r2SCAN+rVV10 predicts that a surface Si atom (bonded to 4 Ni and Si, and to Si of the adsorbate; 0.1 Å above the adsorbate-free surface's top heavy atom) beside reacted SiH2Cl2 (split into ClH2Si (on Ni and Si) and Cl (on Si)) on bare NiSi(010), in the setting Pnma, whose b is the shortest axis (coverage 0.89 per nm²) (remark: the thin slab distorts; the surface is metastable, as it has a lower form; other products may be lower) has a length of the shortest silicon–nickel bond of 2.33 Å, a max. Si-Ni bond distance of 2.43 Å, an interatomic distance between bonded Si atoms of 2.45 Å and a Si–Si bond distance to the adsorbed species of 2.32 Å.